Simulation summary

Calculations on Al substituting for vanadium in trirutile WV₂O₆ (1 in 8) with HSE03 yield a cell spin magnetic moment of 14 μ_B and a maximum local spin moment of 1.630 μ_B.

With r²SCAN+D3(BJ), we obtain for Pt substituting for Sb (site 3 of 3) in trigonal SbTe (space group P3̄m1, trigonal) (1 in 18) (remark: doubtful) a substitution energy of 0.53 eV.

With MS-B86bl, we obtain for neutral antisite W on the Ru sublattice in cubic WRuGe₂ (space group Fm3̄m, cubic) (32-atom cell) a density of states N(E) averaged over approximately E_F ± 0.4 eV of 0.819 states/eV per atom.

Calculations on Hf substituting for Al in chalcopyrite AgAlTe₂ (1 in 10) with MVS yield a cell spin magnetic moment of 1.004 μ_B and a maximum local spin moment of 0.616 μ_B.

Calculations on In substituting for Mg in tetragonal Mg₂Sc₂Au₃Zn (space group P4̄m2, tetragonal) (1 in 8) with r²SCAN+SOC (remark: doubtful: it includes the strain energy of another functional's geometry) yield a substitution energy of 0.21 eV.

Calculations on Sc substituting for Ti in orthorhombic TiRhAs (space group Pnma, orthorhombic) (1 in 8) with PET-OMat-S (machine-learned potential) yield a substitution energy of -0.73 eV.

Calculations on TaPt (space group P4/mmm) with MACE-MPA-0 (machine-learned potential) (remark: without LO-TO splitting) yield a top zone-centre optical mode of 158 cm-1.

With vdW-DF-cx, we obtain for the (100) surface of monoclinic Au₈Zn₂Sn (space group C2/m, monoclinic) (7.1 Å film) (remark: doubtful) a work function Φ of 5.05 eV.